Compound	Space group	System	Method	Result
RuB4	Pmmn	(001) surface	DFT-r2SCAN	surface energy 2.4 J/m²
double perovskite NiMnSc2O6	-	-	HSE06, on the structure from r²SCAN, of the electrons alone, at long wavelengths	birefringence 0.071; refractive index 2.313
HfGeSe	#129	-	DFT-r2SCAN	shear modulus 78 GPa; Young's modulus 191 GPa
Tl2CeCu2S4	#12	-	r²SCANh	computed band gap 1.2 eV
cubic antiperovskite Mg3SbN	-	-	DFT-r2SCAN	formation energy -0.8 eV per atom
SmSnBi	#63	-	r²SCAN+rVV10	bulk modulus 62 GPa
MgHfO3	R3c	-	Boltzmann equation in r²SCAN	share of the lattice thermal conductivity that is tunnelling between modes at 300 K by the Boltzmann equation in r2SCAN 2.29 %; ratio of the best direction's lattice thermal conductivity to the worst's at 300 K by the Boltzmann equation in r2SCAN 1.20; lattice thermal conductivity in r2SCAN at 300 K in the worst direction 11.34 W/(m K); mean width of the phonons, as a share of their frequency, at 300 K by the Boltzmann equation in r2SCAN 1.33 %; mean lattice thermal conductivity at 300 K by the Boltzmann equation in r2SCAN 12.07 W/(m K)
BaTi(PO4)2	C2/c	temperature: 300	DFT-HSE06	lattice thermal conductivity along c at 300 K by the Boltzmann equation in HSE06 1.66 W/(m K)
NaSc2AsTe2	#166	without spin polarization	DFT-r2SCAN	computed band gap 0.0 eV
CaMg3Zn	P21/m	-	DFT-r2SCAN	volume 24 Å³ per atom
UAlGe2	P4/mmm	gap: HSE06, wavelength: 248, period: 100, width: 30, height: 150	Meep, on r²SCAN	wire-grid extinction ratio at 248 nm 32.7 dB; wire-grid transmittance at 248 nm 47 %
tetragonal spinel Cu2GeO4	-	-	r²SCAN+U with independent particles and r²SCAN+U's gap, where absorption reaches 1 per μm	photon energy at which absorption reaches 1 per μm 2.42 eV